DFT results

Q: What does DFT (r2SCAN) give for Ba2Mg2Zn3 [#12]?
A: The C_abs/V of a small sphere in water (400–700 nm) is 19 μm²/μm³ and the C_abs/V of a small sphere in water (700–1350 nm) is 5.0 μm²/μm³.